Computed values

With r2SCAN-D4//ωB97X-D3(BJ), we obtain for the pre-reaction complex of the gas-phase protolysis BBr3 + CH3CH2OH → BBr2OCH2CH3 + HBr (singlet) (remark: not checked against measurements) an enthalpy at 298 K relative to the separated reactants of -57.7 kJ/mol.